Compound	Symmetry	Case	Theory	Remark	Result
GaGe2Sb	I-42d, tetragonal	at 4.5 GPa	HSE06 hybrid DFT	-	volume per atom 24.5 Å3/atom
KAu2PSe4	I222, orthorhombic	-	BEEF-vdW	without LO-TO splitting	highest Γ-point phonon frequency 394 cm-1
LaAg3Si2 (lanthanum silver silicide)	Cmmm, orthorhombic	constrained to the LaAg3Al2 lattice	HISS+SOC	-	computed bandgap 0.00 eV
intermetallic BaMgCu2	R-3m, rhombohedral	-	SOGGA	-	minimum optical phonon frequency ω_min at the Γ point (imaginary modes negative) 64.76 cm-1
NbNi2Si2 (niobium nickel silicide)	I4/mmm, tetragonal	-	r2SCAN meta-GGA	without LO-TO splitting	highest Γ-point phonon frequency 549 cm-1
SiH3I	Pmn2_1, orthorhombic	at 3 GPa	HSE06+D3	without LO-TO splitting	highest Γ-point phonon frequency 2292 cm-1
CaGa2Se4	P-42m	-	TM	doubtful	hole effective mass (harmonic mean over directions) 1.146 mₑ
B11 TiAg	P4/nmm, tetragonal	uniaxially strained by +2.4% along [110], zero transverse strain	HSE06 hybrid DFT	-	electronic DOS in a window of about ±0.2 eV centered on the Fermi energy 0.312 states/eV per atom; Fermi velocity averaged over the Fermi surface 4.222 10⁵ m/s; strain energy 4.047 meV atom⁻¹; uniaxial stress σ (positive in tension) 3.232 GPa
POF	Pna2_1, orthorhombic	-	HSE06+D3(BJ)	without LO-TO splitting	highest Γ-point phonon frequency 969 cm-1
CaZnGa4O8 (calcium zinc gallium oxide)	F-43m, cubic	-	DFT (PBEsol)	-	formation enthalpy -2.06 eV/atom
Pb2CdS2Se	Cm, monoclinic	biaxially strained by +2% in the (001) plane	DFT (PBEsol)	without LO-TO splitting	highest Γ-point phonon frequency 247 cm-1
Ca4As2ClI	R-3m, rhombohedral	-	PET-OMat-S (machine-learned potential)	-	Hill shear modulus 15.88 GPa; aggregate Young's modulus Y (VRH) 40.57 GPa; c11 62.97 GPa; c12 22.25 GPa; c13 16.13 GPa; c33 44.51 GPa
InAl3AsSb3	Pm, monoclinic	-	DFT-LDA	doubtful: it includes the strain energy of another functional's geometry	formation enthalpy -0.16 eV/atom
Sc4InN2S	P-6m2	-	LAK	-	formation enthalpy -1.64 eV/atom
MgGa2Se2Te2	C2, monoclinic	biaxially strained by -1% in the (100) plane	r2SCAN meta-GGA	-	lattice parameter a 8.378 Å; unit-cell parameter b 11.11 Å; cell length c 5.883 Å; mass per unit volume 4.750 g/cm³; average nearest-neighbor distance 2.508 Å; distance from magnesium to the closest atom in its first coordination shell 2.602 Å
NaScS2 (sodium scandium sulfide)	R-3m, rhombohedral	-	GW (G0W0@r2SCAN)	-	computed min. direct gap 4.454 eV
HRhS2	Pmn2_1, orthorhombic	(010)-plane biaxial strain: +2%, cell clamped out of plane	rVV10	-	computed min. direct gap 0.415 eV
tI16-B2CO	-	-	DFT (PBEsol)	without LO-TO splitting	highest Γ-point phonon frequency 1209 cm-1
MgRuO4	P2/c	-	HSE03	-	computed bandgap 0.00 eV
BiPTe2IBr	Pm, monoclinic	-	HSE06+D3(BJ)	-	volume per atom 30.7 Å3/atom
CuHg2AlS4 (copper mercury aluminum sulfide)	I-4, tetragonal	-	GW (G0W0@HSE06)	-	computed min. direct gap 1.157 eV
MgHf2C (magnesium hafnium carbide)	R-3m, rhombohedral	-	r2SCAN meta-GGA	-	electronic DOS in a window of about ±0.2 eV centered on the Fermi energy 0.433 states/eV per atom; Fermi velocity averaged over the Fermi surface 3.949 10⁵ m/s; orientationally averaged unscreened plasma frequency 3.644 eV; Drude ħω_p (ab-plane component) 4.030 eV; unscreened plasma frequency along c 2.715 eV; orientationally averaged ρλ figure of merit 17.12 10⁻¹⁶ Ω m²
PbBr3 (lead bromide)	C2/m, monoclinic	-	HSE06 hybrid DFT	-	computed min. direct gap 2.898 eV
RbNaIn2Br4 (rubidium sodium indium bromide)	P2/m, monoclinic	-	DFT (PBEsol)	-	hole effective mass (harmonic mean over directions) 1.208 mₑ; Hill shear modulus 7.05 GPa; aggregate Young's modulus Y (VRH) 18.78 GPa; Hill-averaged Poisson ratio 0.331; longitudinal acoustic velocity (polycrystalline average) 2.645 km s⁻¹